Calculated properties

Task: estimate the r²SCAN+rVV10 result for monoclinic Au2Ca3Ga7 [C2/m, #12].
Answer: average DOS within approximately ±0.4 eV of the Fermi level 0.333 states/eV per atom

Task: estimate the GAM result for Ca2Co4Ge3P [P4mm].
Answer: average DOS within approximately ±0.4 eV of the Fermi level 0.607 states/eV per atom, spin polarization P close to the Fermi level 7.25 % and largest atomic spin magnetic moment 0.531 Bohr magnetons